First-principles data

Formula & System & Theory & Remark & Result \\
\hline
gas-phase dissociation EtPO3H2 → CH2P(O)(OH)2 + CH3 & parent molecule: ethylphosphonic acid & CCSD(T)//ωB97X-D3(BJ) & not checked against measurements & bond dissociation energy at 0 K 3.84 eV \\
C diffusion along the Σ5 (001) twist grain boundary in fcc Rh & - & RPBE & the same calculation in r2SCAN missed its lab check; may depend on the cell's width & activation energy including any defect formation (along [-130]) 0.95 eV; activation energy in the easiest direction minus the bulk's -0.59 eV; activation energy in the easiest direction minus the bulk's, plus the segregation energy -1.05 eV \\